Computed values

SiI2(a) → SiI(a) + I(a) on the Si-terminated (112) face of the tetragonal polymorph of WSi2 was studied in r²SCAN+rVV10//rev-vdW-DF2 (remark: the same calculation in rev-vdW-DF2 missed its lab check; the saddle is mainly another motion than the bond's breaking), where its E_TS − E(gas-phase reactant) equals -2.74 eV. Within r²SCAN on r²SCAN+rVV10 geometries, a substrate-free HfO2 film 5 cation layers thick, cut parallel to the (111) plane of the monoclinic P21/c crystal (uncovered surfaces) (remark: not checked against measurements) is found to have a surface energy per unit area (mean of both faces) of 1.49 J m-2, an energy measured from that of the bulk P21/c monoclinic structure of 451.0 meV per cation and an absolute vacuum-level difference between the two surfaces of 0.00 eV. Within HISS, an O vacancy binding two H atoms in amorphous In-Ga-Zn-O (In:Ga:Zn = 1:1:4) (remark: a learned potential made the glass; not checked against measurements) is found to have a site-to-site variation (standard deviation) of the +2/0 defect level of 0.22 eV and a σ of ε(+2/0) over sites, after any downhill hop at each charge of 0.21 eV. Within ωB97M-V//ωB97X-D3(BJ), gaseous Ga(Me-amd) (name: (N,N'-dimethylacetamidinato)gallium) (remark: not checked against measurements; the ion is at best metastable) is found to have an anion vertical detachment energy (after anion rearrangement) of 0.22 eV.